Calculated properties

Compound & System & Functional & Remark & Result \\
\hline
bilayer of GaSe-type Ga2SSe (Se-Ga-Ga-S from the bottom) on GaSe sliding from AbbA BccB to AbbA CaaC stacking & stacking sequence read from the bottom up, capital letters denote anions, lattice-matched by strain & rev-vdW-DF2 & not checked against measurements; sensitive to the choice of valence shells & interlayer binding energy (in AbbA CaaC stacking) 15.78 meV/Å²; sliding barrier (out of AbbA CaaC stacking) 13.74 meV per unit cell; sliding barrier per area (out of AbbA CaaC stacking) 1.136 meV/Å²; sliding barrier (out of AbbA BccB stacking) 13.34 meV per unit cell; peak interlayer shear stress (out of AbbA CaaC stacking) 264 MPa \\
stack of α-In2Se3 (fourfold side down), α-In2Se3 (fourfold side down) and α-In2Se3 (fourfold side up) (bottom to top) in AbBcA CaAbC BaCcB stacking & bottom-up stacking notation, uppercase anions & rev-vdW-DF2 & not checked against measurements; rough, as the gap is nearly or fully closed; sensitive to the choice of valence shells & interlayer binding energy E$_{b}$ per interface 16.94 meV/Å² \\
bilayer of WSiGeN4 (N-Ge-N-W-N-Si-N from the bottom) on WSi2N4 sliding from AbBcBbA BcCaCcB to AbBcBbA CaAbAaC stacking & stacking sequence read from the bottom up, capital letters denote anions, lattice-matched by strain & DFT-LDA & not checked against measurements; the LDA lacks long-range dispersion & interlayer binding energy (in AbBcBbA BcCaCcB stacking) 10.26 meV/Å² \\
WS$_{2}$, 6 layers, stacked AbA BcB CaC BcB AbA BcB & bottom-up stacking notation, uppercase anions & DFT-LDA & not checked against measurements; the LDA lacks long-range dispersion & interlayer binding energy E$_{b}$ per interface 12.09 meV/Å² \\
6-layer WSe$_{2}$ film with layer sequence AbA CaC AbA BcB CaC AbA & bottom-up stacking notation, uppercase anions & DFT-LDA & not checked against measurements; the LDA lacks long-range dispersion & interlayer binding energy E$_{b}$ per interface 12.44 meV/Å² \\
a bilayer of GaSe-type Ga2SSe (Se-Ga-Ga-S from the bottom) on ZrS2 sliding from AbC AbbA to AbC BccB stacking & sites lettered from the bottom, anions in capitals, strained to a common lattice & optB86b-vdW & not checked against measurements; sensitive to the choice of valence shells & interlayer binding energy (in AbC AbbA stacking) 21.06 meV/Å²; E$_{barrier}$ for interlayer sliding out of AbC AbbA stacking 22.27 meV per unit cell; areal sliding barrier from AbC AbbA stacking 1.910 meV/Å²; sliding barrier out of AbC BccB stacking 6.16 meV per unit cell; peak interlayer shear stress (out of AbC AbbA stacking) 392 MPa \\
a bilayer of GaSe-type GaInS2 (S-In-Ga-S from the bottom) on SnS2 sliding from AbC AccA to AbC BaaB stacking & sites lettered from the bottom, anions in capitals, strained to a common lattice & optB86b-vdW & not checked against measurements; this method probably binds layers somewhat too strongly & interlayer binding energy (in AbC AccA stacking) 19.59 meV/Å²; sliding barrier height leaving AbC AccA stacking 19.26 meV per unit cell; energy barrier per interface area for sliding out of AbC AccA stacking 1.628 meV/Å²; sliding barrier per unit cell out of AbC BaaB stacking 12.02 meV per unit cell \\
a 4-layer stack of GaS in AbbA BaaB AbbA BaaB stacking & sites lettered from the bottom, anions in capitals & r2SCAN+rVV10 & not checked against measurements & interlayer binding energy E$_{b}$ per interface 15.62 meV/Å²; electrostatic potential difference (vacuum above minus vacuum below) 0.0 mV; out-of-plane 2D polarization (positive upward) 0.000 pC/m \\